DFT results

crystal, symmetry, system, theory, remark, result
clean Ir(111), -, "band of the symmetric Ir-N stretch of N bonded to two C and two Ir (mixed with the motion of the slab's own bonds; one mode per cell) at the reacting site before the step NMe2* + H* → HNMe2 (earlier: HNMe2 dissociates at a bond to H), cell covering 1.0 square nanometres", r²SCAN+rVV10, not checked against measurements, absolute IR intensity A per cell (E-field perpendicular to the surface) 0.9 km/mol
hydroxylated α-Al₂O₃(0001) surface with 15.3 bridging OH groups per nm², -, "C atom (bonded to O and 2 C; one of 6 alike) of intact adsorbed In(acac)3, adsorption density 0.73 nm⁻²", r²SCAN on r²SCAN+rVV10 geometries, "less sure, as electrons probably drifted into a level that the hole pulls down", q_Bader(C) with the core hole (hole charge included) -0.35 e; extra electrons in the adsorbate's Bader volumes with the core hole relative to the ground state (overestimate of charge transfer) 0.13
"calcium-doped Hf₀.₅Zr₀.₅O₂ in the polar Pca2_1 phase, Ca on 6.25% of cation sites with compensating V_O on 3.12% of O sites", -, "-2% biaxial strain relative to the polar phase's (111) plane, lowest-energy orientation for this phase, one Hf₁₅Zr₁₅Ca₂O₆₂ SQS cell", DFT (LDA), not checked against measurements, "pseudocubic lattice parameter, shortest axis 4.970 Å; intermediate pseudocubic lattice parameter 5.031 Å; largest of the three pseudocubic cell lengths 5.156 Å"
nitrogen substituting for oxygen near the interface of amorphous SiO₂ on amorphous InGaZnO₄, -, "distance to interface 1 = 1.3 Å, in a-SiO₂, nearest neighbors 2 × Si, 1 × Zn", hybrid DFT (HSE06), one site in one model; shallow levels aren't counted, stable charge state at the a-InGaZnO₄ VBM 1 e; thermodynamically stable charge state for EF at the a-InGaZnO₄ CBM -1 e
H-passivated 4H-SiC(0001) with one H per top-layer Si atom, -, "band of the Si-H stretch of SiH bonded to three C (4 modes per cell) at the reacting site after the step Si-H* + Hf(NMe2)4 → Si-Hf(NMe2)3* + HNMe2, cell covering 1.0 square nanometres", rev-vdW-DF2, the product may have lower forms, mean harmonic wavenumber weighted by IR intensity 2084 cm^-1
trimethylsilane adsorbed on the bare Cu(100) surface, -, "not dissociated, surface concentration 0.99E14 cm-2", vdW-DF2, the same calculation in r2SCAN+rVV10 missed its lab check, "E_slab+ads − E_slab − E_ads,free -0.45 eV"
amorphous InZnO_x (In/Zn = 1/2), -, "O atom (bonded to 2 In and 2 Zn; to 1 In and 3 Zn without the defect; 2.56 Å from the defect) at interstitial H (charge +1; as a hydroxyl; nearest metals Zn at 2.3 Å, Zn at 2.4 Å, Zn at 2.5 Å, In at 2.6 Å and Zn at 2.7 Å)", HSE06 on r²SCAN geometries, "such values missed their lab check; a learned potential made the glass; includes a lasting rearrangement of the glass; the sign means little, as η is near 1", ¹⁷O C_Q 1.06 MHz
isolated Co adatom on Ru(0001) with 25% Pt in the top layer, -, -, r²SCAN+rVV10, the added element's arrangement is assumed, "shortest adatom–Ru bond length at the global-minimum site 2.42 Å; Δz from the clean surface's topmost atom, at the most stable binding site 1.66 Å; net Bader charge at the lowest-energy adsorption site 0.27 e; adatom local spin magnetic moment, magnitude, by Hirshfeld analysis at the energetically most favorable site 2.18 Bohr magnetons"
adsorbed Hf(HCl)(NH₂)Cl on Hf/N-terminated HfN(100), -, -, rev-vdW-DF2, "some starts fell apart, so it may be short-lived", shortest adsorbate-to-substrate Hf–N bond distance 2.09 Å; nearest-neighbor distance from adsorbate Hf to surface Hf 3.11 Å; shortest adsorbate-to-substrate Cl–Hf bond distance 2.69 Å; shortest adsorbate-to-substrate N–Hf bond distance 2.29 Å; length of the longest Hf-Cl bond within the adsorbed species 2.87 Å; chlorine–hydrogen bond length in the adsorbate 1.31 Å
"hexagonal-phase La₂O₃(0001), bare", -, "band of the C-H stretch of CH3 bonded to N (the 2nd highest in wavenumber of 3 such; one mode per cell) at the reacting site after the step SiMe3(NMe2) → SiMe3* + NMe2*, cell covering 1.2 square nanometres", DFT (PBEsol), not checked against measurements; the product may have lower forms, absolute IR intensity A per cell (E-field perpendicular to the surface) 0.1 km/mol
protolytic elimination of CH₄ from GaH₂(CH₃) + H₂ to form GaH₃ in the gas phase, -, -, r²SCAN-D4//ωB97X-D3(BJ), -, ΔrH(298 K) -22.8 kJ mol⁻¹
otherwise H-covered AlN(0001), -, "reaction C2H5* → H* + C2H4(g) (β-hydride elimination; the group's β H atom goes to a surface Al atom that is two bonds from its site) at two neighbouring top atoms (Al-C2H5 and Al-H), H on three top atoms in four, 1.00 nm² cell", ωB97M-V//r²SCAN+rVV10, not checked against measurements, "forward activation energy 0.95 eV; ΔE‡_rev (adsorbed products) 0.02 eV; Ea,overall incl. desorption (largest energy increase from any state to a later one) 2.09 eV"
O vacancy near the o-Hf₀.₅Zr₀.₅O₂(100)/a-Al₂O₃ interface, -, "0.8 Å into the orthorhombic Hf0.5Zr0.5O2 from interface 1, total charge 0, reaction: the O vacancy + H2 → 2 H on its cations", r²SCAN + transition-state theory with a kT/h prefactor, "one path at one site in one model; the bonds that change differ from those named; a carrier stays in the bands, so the reacting atoms have another charge; not checked against measurements", "log10 kr (s⁻¹, ZPE-corrected, T = 125 °C) 7.5; log10 kr (s⁻¹, ZPE-corrected, T = 400 °C) 10.0"
fluorinated β-Ga₂O₃(010) with 11.6×10¹⁴ F/cm², -, "ligand transfer F* + B(OCH3)3 → OCH3* + BF(OCH3)2, which hands OCH3 to a top Ga atom (originally bonded to 3 F and 2 O), simulation cell with a 1.37 nm² cross-section parallel to the surface", r²SCAN+rVV10, "the surface is metastable, as it has a lower form", ZPE contribution to the adsorption energy of the unreacted adsorbed state 0 eV; ZPVE correction to ΔE_rxn (separated products relative to separated reactants) 0.01 eV
TiB2, P6/mmm, Re migration by the interstitial mechanism, RPBE on r²SCAN geometries, not checked against measurements; may not be converged with the cell's size, dissolution energy of Re at the rate-limiting saddle point (reference: bulk rhenium) 13.17 eV
cubic Y₂O₃, Ia3̄, "N_O-V_Y complex, charge -1, spin 1/2, on the Y site with 6 O at a mean 2.28 Å, about C1 symmetry, nucleus: Y with 6 O at 2.22 to 2.37 Å, 3.31 Å from the atom with the most spin", hybrid DFT (HSE06), this charge is never the stable one; the isotropic part lacks core polarization, A_iso(⁸⁹Y) -1.10 MHz; axial component b of the ⁸⁹Y hyperfine tensor (where A∥ = a + 2b) -0.39 MHz